WSi2 (I4/mmm, No. 139), randomly distributed W_Si substitutional defects, c = 3.2/100 per lattice site, or 5% relative to Si sites only, static ions, directional average | PBEsol + Kubo-Greenwood (remark: not checked against measurements; the host has few or slow carriers, so it may be off severalfold; spin-orbit coupling, which is left out, would probably raise it) | residual (zero-temperature) resistivity 276 micro-ohm cm | specific residual resistivity of the defects ρ_0/c 87 μΩ cm per % of sites
clean Ru(0001) surface, C atom (bonded to H and 2 C, and to Ru of the surface; one of 2 alike) of intact adsorbed thiophene, adsorbate coverage of 0.99 per nm² | r²SCAN ΔSCF on r²SCAN+rVV10 geometries (remark: its lab check passed, but had no case like this; at best metastable, as a reacted form is lower) | C 1s core-electron binding energy (CEBE) from E_F on a scale anchored to one measured line 284.40 eV
bare Mo(110), Al atom (in CH3Al; bonded to C, and to 4 Mo of the surface) of the adsorbed product of the step AlMe2* → AlMe* + Me* (earlier: AlMe3 monomer dissociates at its bond to Me), coverage 0.89 per nm² | PBEsol ΔSCF on r²SCAN+rVV10 geometries (remark: its lab check passed, but had no case like this; its calibration, in a metal, may not carry over; the product may have lower forms) | Al 2p3/2 core-electron binding energy (CEBE) from E_F on a scale anchored to one measured line 72.07 eV
an adatom of B on free-standing monolayer 2H-MoS2 | HSE06 (remark: the same atoms are lower as another defect; such sites, shapes and spins missed their lab check) | h_B above the outer atomic plane (q = +1) 0.44 Å | Bader net charge on boron in charge state +1 1.19 e | total magnetic moment (spin only) in charge state 0 1 μB | B–S bond length to the nearest neighbor (q = 0) 1.84 Å | h_B above the outer atomic plane (q = 0) 0.09 Å | Bader net charge on boron in charge state 0 1.21 e
Ni2Al3 (P-3m1, No. 164), (11-21) surface, outer planes as cut: Al/Ni/Al/Ni at depths of 0.0/0.4/0.7/0.9 Å, axes: 4.0 × 4.0 × 4.9 Å | RPBE//rev-vdW-DF2 (remark: not checked against measurements) | surface formation energy 1.87 J/m2
Cu2O(100) with 5.6 bridging OH per nm² (a model of copper's native oxide), HfCl4 adsorbed, 1.43 nm² cell | optB88-vdW//r²SCAN+rVV10 (remark: not checked against measurements) | molecular adsorption energy (negative if bound) -1.54 eV
the reaction SiClN(CH3)2* → SiN(CH3)2* + Cl* on Si-terminated NiSi2(111) | harmonic transition-state theory on rev-vdW-DF2 (remark: this method missed its lab check on barriers) | log10 of the forward rate constant in s⁻¹ at 200 °C 8.5 | log10 of the forward rate constant in s⁻¹ at 300 °C 9.5 | log10 of the forward rate constant in s⁻¹ at 400 °C 10.2 | log10 of the reverse rate constant in s⁻¹ at 300 °C, per site at unit coverages 7.4
initially bare Al(111), after adsorbing 14.5 H per nm², 0.83 nm² cell | r²SCAN+rVV10 (remark: a rebuilt layer, which a real surface needn't reach) | number of broken back bonds per cell 15
Cl⁻ formation from gas-phase MoCl(CO)4⁻ by neutral loss of Mo(CO)4 | ωB97M-V//ωB97X-D3(BJ) (remark: not checked against measurements) | dissociation energy D_0 2.92 eV
bare W(110), reaction OctPO3H2 → C8H18O3P* + H* (by O-H scission; OctPO3H2 = octylphosphonic acid), 1.48 nm² cell, gas at 10 Pa | transition-state theory on rev-vdW-DF2//r²SCAN+rVV10 (remark: this method missed its lab check on sticking probabilities; crowded by its periodic images) | log₁₀ of the net reaction rate per surface site (s⁻¹) at 150 °C, side reactions ignored 4.3 | log₁₀ of the net reaction rate per surface site (s⁻¹) at 250 °C, side reactions ignored 4.2 | log₁₀ of the net reaction rate per surface site (s⁻¹) at 350 °C, side reactions ignored 4.2 | log₁₀ of the net reaction rate per surface site (s⁻¹) at 450 °C, side reactions ignored 4.1
loss of NH2 from HfF(NH2) to give HfF in the gas phase | CCSD(T)//ωB97X-D3(BJ) (remark: not checked against measurements; the spin-orbit correction may lower a closed shell slightly too much) | 0 K bond dissociation energy 4.44 eV
reaction [RuF5]2(g) + 11/2 SiH4(g) → Ru2Si3(s) + 5/2 SiF4(g) + 11 H2(g) | r²SCAN+rVV10//rev-vdW-DF2 (remark: this method missed its lab check, putting depositions too far uphill) | electronic energy change of the reaction, ΔE -23.44 eV | free energy change of the reaction at 200 °C, 1 bar of each gas -27.20 eV | free energy change of the reaction at 300 °C, 1 bar of each gas -27.91 eV | free energy change of the reaction at 400 °C, 1 bar of each gas -28.65 eV